SnCu2Te3 in Cm, gold replacing copper, 1 in 10 by r²SCAN => average DOS within approximately ±0.4 eV of the Fermi level 0.176 states/eV per atom
Au3V in I4/mmm by r2SCAN-L => average DOS within approximately ±0.4 eV of the Fermi level 0.769 states/eV per atom, largest local magnetic moment (spin contribution) 2.337 Bohr magnetons
W5Mo7Nb2 in Pm by r²SCAN => average DOS within approximately ±0.4 eV of the Fermi level 0.456 states/eV per atom, excess enthalpy over a mechanical mixture of R-3m NbMo6 and R-3m NbW6 -1.874 meV per atom
Ni2Pd2Ru4Si5Ge3 in Cm by WC => average DOS within approximately ±0.4 eV of the Fermi level 0.348 states/eV per atom
Cu3AsS4 in P-43m, beryllium replacing arsenic, 1 in 4 by HISS => average DOS within approximately ±0.4 eV of the Fermi level 0.364 states/eV per atom
Ta3Ti3C4Si2 in P-3m1, neutral missing silicon atom, 48-atom cell by r2SCAN-L => average DOS within approximately ±0.4 eV of the Fermi level 0.372 states/eV per atom
D022 Pd3Ta by optB86b-vdW => average DOS within approximately ±0.4 eV of the Fermi level 0.404 states/eV per atom
Co3Hf2Si4 in P21/c by PBEsol => average DOS within approximately ±0.4 eV of the Fermi level 0.518 states/eV per atom
Pd3PtSr2 in R-3m, zinc replacing platinum, 1 in 4 by r2SCAN+rVV10 => average DOS within approximately ±0.4 eV of the Fermi level 0.414 states/eV per atom
AlIrSc2 in P4/mmm, neutral missing aluminum atom, 32-atom cell by PBEsol => average DOS within approximately ±0.4 eV of the Fermi level 0.549 states/eV per atom
Zr2S3 in P-31c, neutral Zr vacancy (site 3 of 3), 40-atom cell by HSE06 => average DOS within approximately ±0.4 eV of the Fermi level 0.293 states/eV per atom
Hf2CSb in R-3m, silicon replacing antimony, 1 in 7 by MS1 => average DOS within approximately ±0.4 eV of the Fermi level 0.538 states/eV per atom